DFT results

crystal, space group, system, functional, remark, result
surface-fluorinated (-111)-oriented monoclinic HfO2 (fluorine areal density 18.3 nm⁻²), -, "surface Hf atom (bonded to 4 O and 3 F; 2.7 Å below the adsorbate-free surface's top heavy atom) beside intact adsorbed SiMe3Cl, surface concentration Γ = 0.76 nm⁻²", r²SCAN ΔSCF on r²SCAN+rVV10 geometries, "its lab check passed, but had no case like this; the surface is metastable, as it has a lower form; a bond of the surface opens; less sure for a transition metal in a compound", Hf 4f7/2 BE shift from the substrate signal 0.75 eV; initial-state contribution to the substrate-referenced hafnium 4f7/2 binding-energy shift 0.58 eV; final-state relaxation term in BE(Hf 4f7/2) − BE(substrate Hf 4f7/2) 0.17 eV
the reaction Ir(MeCp)(chd)* → Ir(cyclo[CH2CHCHCHCHCH])(MeCp)* + H* on Ir(111) precovered with 7.4 O per nm², -, "1.61 nm² cell, chd: 1,3-cyclohexadiene", harmonic transition-state theory on r²SCAN+rVV10//rev-vdW-DF2, "the same calculation in rev-vdW-DF2 missed its lab check on clean surfaces' barriers; any barrier to entering the layer is left out; may be too fast, as any rise to the separated fragments isn't counted", decadic logarithm of the reactive sticking coefficient at 300 °C in the absence of blocking by the layer 0.0
hydrogenated amorphous silicon carbon nitride (SiCN:H) with 39 at.% H (model composition Si36N22C28H54), -, "reaction Si-C + H2S → Si-SH + H-C of one molecule with one Si-C bond, at a representative 1.85 Å Si–C bond, attacked Si coordinated by 1 H, 1 N and 2 C, leaving C by 1 H and 3 Si at 106°, 110° and 116° to the bond", transition-state theory on r²SCAN+rVV10, "not checked against measurements; the glass is a bond-switching model; rough, as the saddle's unstable mode wasn't resolved; no tunnelling or back reaction", "log₁₀(k0/s⁻¹) at 25 °C, with the zero-point term absorbed into the prefactor k0 12.8; decadic logarithm of the rate coefficient in s⁻¹ for a molecule in the site neighbouring the bond at 400 °C -11.0; log10 of the number of reactions per bond per second at 400 °C when equilibrated with the gas at 1 bar -17.4; log₁₀(k0/s⁻¹) at 400 °C, with the zero-point term absorbed into the prefactor k0 12.5; decadic logarithm of the rate coefficient in s⁻¹ for a molecule in the site neighbouring the bond at 900 °C -1.0; log10 of the number of reactions per bond per second at 900 °C when equilibrated with the gas at 1 bar -7.7"
ZnSe, "F-43m, cubic", "Ca substituting for Zn at an intrinsic stacking fault (ISF) on (111), charge state 0", HSE06 on r²SCAN geometries, not checked against measurements, "E_seg at the site nearest the fault plane, negative for binding -0.084 eV"
amorphous 1:2:1 indium-gallium-zinc oxide, -, "O atom (bonded to 2 In and 1 Ga at 1.86 to 2.13 Å) (the higher in coupling of 2 such), undefected host, quenched structure no. 4", LAK on r²SCAN geometries, such values missed their lab check; a learned potential made the glass, NQCC C_Q for ¹⁷O 6.29 MHz
OH-terminated β-Ga2O3(010) with 5.8 terminal OH/nm² plus 5.8 bridging OH/nm², -, "reaction O-GaEt2* + H2O → O-GaEt(OH)* + C2H6 (co-reactant's ligand exchange; following O-H* + GaEt3 → O-GaEt2* + C2H6; the grafted Ga is bonded to one O and one OH of the surface), 1.37 nm² surface cell", ωB97M-V//r²SCAN+rVV10, not checked against measurements, "E_ads of the unreacted molecule (negative = bound) -0.87 eV; E(separated products) − E(separated reactants) -1.14 eV; best-site reaction energy including product desorption, from separated reactants to separated products (best of the sites found) -1.72 eV; energy of the adsorbed products relative to the separated reactants, before desorption -1.34 eV; E_des of the gaseous product 0.20 eV"
OH-terminated α-cristobalite SiO2(101) bearing 4.9 single Si–OH groups per square nanometer, -, "C atom (in C6H16HfN2; bonded to 2 H, N and C; one of 2 alike) of the adsorbed product of the step O-Hf(NEtMe)3* + H → O-Hf(NEtMe)2* + HNEtMe (earlier: Hf(NEtMe)4 binds at O-H and loses NEtMe as HNEtMe), surface concentration Γ = 0.61 nm⁻²", PBEsol ΔSCF on r²SCAN+rVV10 geometries, not checked against measurements; the product may have lower forms, "C 1s core-level shift with respect to C bound to 2 H, N and C in gaseous TEMAH 0.04 eV"
aqueous cleavage of the Si-Si bond of Si(BH3⁻)(SiH3)(OH)-SiH3 (a cluster model of silicon with boron) by HF2⁻, -, "direct mechanism with no adduct intermediate, 3 additional explicit waters, etchant concentration 1 mol/L", ωB97M-V/C-PCM//B3LYP-D4, this method missed its lab check; continuum solvation is poor at so high a charge, Δ‡G at 25 °C (greatest increase from the reactants or any preceding local minimum) 87.8 kJ/mol; log10 of the per-bond transition state theory rate in s⁻¹ at 25 °C in 1 M etchant -2.6
unsupported 5-cation-layer ZrO2 (101) slab cleaved from the tetragonal P42/nmc phase, -, "indexed with a = 3.6 Å, b = 3.6 Å, c = 5.2 Å, coverage of 1 H2O per 45 Å² on each surface", one-shot HSE06 on r²SCAN+rVV10 orbitals and geometries, not checked against measurements; sensitive to the arrangement of H; the k-mesh can miss a band edge, "electron affinity (EA) based on the bulk conduction band edge, averaged over the top and bottom surfaces 2.13 eV"
"(111)-oriented CoSi2 with a bare surface ending in the atomic planes Si, Co, Si", -, "C atom (in CH3Cl2Si; bonded to 3 H and Si) of reacted SiMeCl3 (split into CH3Cl2Si (on Co and Si) and Cl (on Co and Si)), surface concentration Γ = 0.91 nm⁻²", r²SCAN ΔSCF on r²SCAN+rVV10 geometries, not checked against measurements; other products may be lower, "core-level C 1s binding-energy shift (relative to C bonded to 3 H and Si in gaseous SiMeCl3, after adding the adsorbate-free surface's work function) -1.80 eV; initial-state part of the C 1s shift (relative to C bonded to 3 H and Si in gaseous SiMeCl3, after adding the adsorbate-free surface's work function) 0.25 eV; final-state (screening) part of the C 1s shift (relative to C bonded to 3 H and Si in gaseous SiMeCl3, after adding the adsorbate-free surface's work function) -2.05 eV"
interstitial O in amorphous In-Ga-Zn oxide (In:Ga:Zn = 1:1:2), -, "at a site where it rests at charge 0 as a peroxide ion, with O bonded to Zn at 1.96 Å, In at 2.16 Å, and O bonded to Zn at 2.00 Å, Zn at 2.25 Å", HISS, "a learned potential made the glass; not checked against measurements, and a related check on crystals missed; a single hole may be bound too weakly; one site in one model", transition level ε(0/−) measured down from the CBM 0.61 eV; transition level ε(−/2−) measured down from the CBM 1.89 eV; transition level ε(0/−) measured from the VBM 2.86 eV; transition level ε(−/2−) measured from the VBM 1.58 eV
wurtzite ZnO with Na on 8.33% of the cation sites and Ga on 8.33% of the cation sites, -, "stress-free, one quasi-random Zn40Na4Ga4O48 cell, single domain", DFT-PBEsol, "the same calculation in r2SCAN+rVV10 missed its lab check; the gap is narrow, which makes responses unsure", "d33 13.8 pm/V; d31 -6.4 pm/V; d15 -13.2 pm/V; piezoelectric strain coefficient d33,f of a laterally clamped film, along c 6.97 pm/V"
gas-phase reaction Al(CH3CH(CH2)CH3)2F → Al(CH3CH(CH2)CH3)(CH3)F + CH3CHCH2, -, -, PBE0-D3(BJ), -, "ν_imag of the transition state (magnitude) 459 cm⁻¹; r‡(C–C), breaking bond 2.152 angstrom; transition-state Al–C bond length for the bond being broken 2.013 angstrom; forming Al-C bond distance at the TS 2.108 angstrom"
Al-decorated (11-24)[1-100] symmetric tilt grain boundary in hcp Ru, -, "sitting substitutionally on Ru positions, solute excess counted as 1.55 solute atoms per nm²", DFT-r2SCAN, -, "shortest aluminum-ruthenium distance 2.37 angstrom; net Bader charge of the Al solute atom 2.01 e; increase in normal expansion over the pure, solute-free grain boundary 0.00 angstrom"
N_O in low-density a-InGaZnO4 (5.24 g/cm³), -, "oxygen site, original nearest neighbors: Ga 1.82 Å, Zn 1.90 Å, In 2.11 Å", DFT-r2SCAN, "a learned potential made the glass; not checked against measurements, and a related check on crystals missed; a single hole may be bound too weakly; one site in one model; includes a lasting rearrangement of the glass", transition level ε(0/−) measured down from the CBM 0.53 eV; transition level ε(0/−) measured from the VBM 0.98 eV
gas-phase reaction SiF2(CH3)2 → SiF2CH3 + CH3, -, -, ωB97M-V//PBE0-D3(BJ), -, ΔrH(298 K) 417.3 kJ/mol